First-principles data

NaCl-type magnesium selenide | GW (G0W0@PBE) | computed E_g^dir: 3.888 eV; vs experiment: MgSe (zinc blende, F-43m): band gap = 4.05 eV (300 K)